crystal; system; functional; remark; ¹⁷O quadrupolar coupling constant C_Q [MHz]
Ga-Zn-O in the amorphous phase (Ga:Zn at. ratio 1:1); O atom (bonded to 2 Ga and 2 Zn at 1.89 to 2.28 Å) (the higher in coupling of 2 such), defect-free, melt-quenched sample 4; HSE06 on r2SCAN geometries; "such values missed their lab check; a learned potential made the glass"; 4.18